Within PBE, zirconium orthogermanate (ZrGeO4) (Cmmm) is found to have an effective mass of electrons of 0.38 mₑ. Within PBEsol, Cs2FGaH5Li (Cm) is found to have an effective mass of electrons of 0.44 mₑ. Within r2SCAN, W2Se3Te (Pmn21) (remark: doubtful) is found to have an effective mass of electrons of 0.63 mₑ. Within PBE+D3(BJ), GaInSe3 (R3m) is found to have an effective mass of electrons of 0.09 mₑ.